DFT results

At the RPBE level, cobalt substituted for nickel at the (111) twin boundary in MnP-structured NiSi (0.88 solute atoms per nm²) (remark: not checked against measurements; the solute's site lies off the boundary plane) shows an E_seg at the most stable site vs. the same site type in bulk NiSi (negative if bound) of 0.04 eV.